DFT results

With RPBE + transition-state theory with a kT/h prefactor, we obtain for a Si dangling bond (backed by three Si, a centre of the Pb family) near the interface of Si(001) surface covered with Si₂N₂O (0.8 Å into the Si from interface 1, total charge 0, reaction: Si-H + H′2 → Si-H′ + HH′) (remark: one path at one site in one model; the same calculation in HSE06 missed its lab check) a log10(kf/s⁻¹) with zero-point energy correction at 125 °C of -15.2, a log10(kf/s⁻¹) with zero-point energy correction at 400 °C of -3.5, a log10 of the backward rate constant in s⁻¹, including ZPE correction, at 125 °C of -15.8 and a log10 of the backward rate constant in s⁻¹, including ZPE correction, at 400 °C of -3.8.

With RPBE + transition-state theory with a kT/h prefactor, we obtain for a regular Si-O bond near the interface of amorphous SiO2 on amorphous InGaZnO4 (model 2) (0.8 Å into the amorphous SiO2 from interface 2, total charge 0, reaction: Si-O + H2O → Si-OH + H-O) (remark: one path at one site in one model; an end point may not be fully relaxed; more than one step, with one saddle converged; no saddle lies above both ends; not checked against measurements) a log10(kf/s⁻¹) with zero-point energy correction at 125 °C of 3.0 and a log10(kf/s⁻¹) with zero-point energy correction at 400 °C of 7.3.